Computed values

The (101) face of Y$_2$ReO$_5$ (space group I4/m, tetragonal) was studied in r²SCAN, where its ionization energy equals 4.5 eV.
The (010) face of yttrium tungstate (space group C2/c, monoclinic) was studied in r²SCAN, where its ionization energy equals 8.1 eV.
The (102) surface of Be2PoSe (space group I-42d) was studied in r²SCAN, where its ionization energy equals 5.4 eV.
Within r²SCAN, the (010) face of ordered Ge$_{0.5}$Si$_{0.5}$O$_2$ (space group Cmmm, orthorhombic) is found to have an ionization energy of 8.0 eV.
The (11$\bar{2}$0) face of Bi$_3$ScS$_6$ (space group R$\bar{3}$, rhombohedral) was studied in r2SCAN+rVV10, where its ionization energy equals 5.6 eV.
Within r²SCAN, the (001) surface of Pb3MoO6 (space group P-1) is found to have an ionization energy of 6.9 eV.
The (100) face of Rb$_2$InAlSn$_4$ (space group P2$_1$, monoclinic) was studied in r²SCAN, where its ionization energy equals 2.8 eV.
The (100) surface of KAuO2 (space group Pmmm) was studied in r²SCAN, where its ionization energy equals 3.0 eV.